Simulation summary

atomic Cl adsorbed on Al/Rh-terminated RhAl(110) by detailed balance with unit sticking on RPBE//rev-vdW-DF2 (remark: the same calculation in rev-vdW-DF2 missed its lab check on binding energies) → log10 of the desorption rate constant in s⁻¹ (200 °C) -17.3, log10 of the desorption rate constant in s⁻¹ (300 °C) -11.8, log10 of the desorption rate constant in s⁻¹ (400 °C) -8.0
Ru(C2H5)Cp(CO)2 adsorbed on Ru(10-11) by detailed balance with unit sticking on r2SCAN+rVV10//rev-vdW-DF2 (remark: the same calculation in rev-vdW-DF2 missed its lab check on binding energies; some starts fell apart, so it may be short-lived) → log10 of the desorption rate constant in s⁻¹ (200 °C) -21.8, log10 of the desorption rate constant in s⁻¹ (300 °C) -14.5, log10 of the desorption rate constant in s⁻¹ (400 °C) -9.4
Si2Cl6 surface species on a CoSi2(111) slab with silicon termination by detailed balance with unit sticking on rev-vdW-DF2 (remark: this method missed its lab check on binding energies) → log10 of the desorption rate constant in s⁻¹ (200 °C) 12.5, log10 of the desorption rate constant in s⁻¹ (300 °C) 13.2, log10 of the desorption rate constant in s⁻¹ (400 °C) 13.7
CH3CH2CHCH2/Rh(111) adsorption system by detailed balance with unit sticking on optB88-vdW//rev-vdW-DF2 (remark: the same calculation in rev-vdW-DF2 missed its lab check on binding energies) → log10 of the desorption rate constant in s⁻¹ (200 °C) 3.7, log10 of the desorption rate constant in s⁻¹ (300 °C) 6.1, log10 of the desorption rate constant in s⁻¹ (400 °C) 7.7
BF3 adsorbed on Mo(110) by detailed balance with unit sticking on rev-vdW-DF2 (remark: this method missed its lab check on binding energies) → log10 of the desorption rate constant in s⁻¹ (200 °C) 9.7, log10 of the desorption rate constant in s⁻¹ (300 °C) 10.8, log10 of the desorption rate constant in s⁻¹ (400 °C) 11.5
MoI3 adsorbate on the mixed molybdenum/nitrogen termination of beta-Mo2N(001) by detailed balance with unit sticking on RPBE//rev-vdW-DF2 (remark: the same calculation in rev-vdW-DF2 missed its lab check on binding energies; some starts fell apart, so it may be short-lived) → log10 of the desorption rate constant in s⁻¹ (200 °C) -16.5, log10 of the desorption rate constant in s⁻¹ (300 °C) -10.5, log10 of the desorption rate constant in s⁻¹ (400 °C) -6.4
SiCl4 adsorbed on the NiSi (010) facet terminated by nickel and silicon (b axis shortest, c axis longest) by detailed balance with unit sticking on optB88-vdW//rev-vdW-DF2 (remark: the same calculation in rev-vdW-DF2 missed its lab check on binding energies) → log10 of the desorption rate constant in s⁻¹ (200 °C) 10.9, log10 of the desorption rate constant in s⁻¹ (300 °C) 11.6, log10 of the desorption rate constant in s⁻¹ (400 °C) 12.1
BH3/Ir(211) adsorption system by detailed balance with unit sticking on rev-vdW-DF2 (remark: this method missed its lab check on binding energies; some starts fell apart, so it may be short-lived) → log10 of the desorption rate constant in s⁻¹ (200 °C) -9.8, log10 of the desorption rate constant in s⁻¹ (300 °C) -5.3, log10 of the desorption rate constant in s⁻¹ (400 °C) -2.1
Al(CH3CH(CH3)O)I2/Al3Ti(110) (Al-terminated) by detailed balance with unit sticking on RPBE//rev-vdW-DF2 (remark: the same calculation in rev-vdW-DF2 missed its lab check on binding energies) → log10 of the desorption rate constant in s⁻¹ (200 °C) 3.1, log10 of the desorption rate constant in s⁻¹ (300 °C) 5.8, log10 of the desorption rate constant in s⁻¹ (400 °C) 7.6
AlBr adsorbed on Al-terminated γ-TiAl(110) by detailed balance with unit sticking on optB88-vdW//rev-vdW-DF2 (remark: the same calculation in rev-vdW-DF2 missed its lab check on binding energies) → log10 of the desorption rate constant in s⁻¹ (200 °C) -7.8, log10 of the desorption rate constant in s⁻¹ (300 °C) -3.7, log10 of the desorption rate constant in s⁻¹ (400 °C) -0.8
CH3 surface species on a Mo5Si3(110) slab with silicon termination by detailed balance with unit sticking on RPBE//rev-vdW-DF2 (remark: the same calculation in rev-vdW-DF2 missed its lab check on binding energies) → log10 of the desorption rate constant in s⁻¹ (200 °C) -1.2, log10 of the desorption rate constant in s⁻¹ (300 °C) 1.9, log10 of the desorption rate constant in s⁻¹ (400 °C) 4.1
SiHBr3 adsorbed on Si-terminated C49-TiSi2(021) (axes a < c < b) by detailed balance with unit sticking on rev-vdW-DF2 (remark: this method missed its lab check on binding energies) → log10 of the desorption rate constant in s⁻¹ (200 °C) 12.9, log10 of the desorption rate constant in s⁻¹ (300 °C) 13.5, log10 of the desorption rate constant in s⁻¹ (400 °C) 13.9
WO2Br/W(110) adsorption system by detailed balance with unit sticking on r2SCAN+rVV10//rev-vdW-DF2 (remark: the same calculation in rev-vdW-DF2 missed its lab check on binding energies) → log10 of the desorption rate constant in s⁻¹ (200 °C) -42.4, log10 of the desorption rate constant in s⁻¹ (300 °C) -31.7, log10 of the desorption rate constant in s⁻¹ (400 °C) -24.3
SiH3Br on tetragonal MoSi2(112) with Si termination by detailed balance with unit sticking on rev-vdW-DF2 (remark: this method missed its lab check on binding energies) → log10 of the desorption rate constant in s⁻¹ (200 °C) 11.6, log10 of the desorption rate constant in s⁻¹ (300 °C) 12.2, log10 of the desorption rate constant in s⁻¹ (400 °C) 12.5
AlH(N(CH3)2)2 adsorbed on Al-terminated θ-CuAl2(001) by detailed balance with unit sticking on optB88-vdW//rev-vdW-DF2 (remark: the same calculation in rev-vdW-DF2 missed its lab check on binding energies) → log10 of the desorption rate constant in s⁻¹ (200 °C) -8.5, log10 of the desorption rate constant in s⁻¹ (300 °C) -3.6, log10 of the desorption rate constant in s⁻¹ (400 °C) -0.2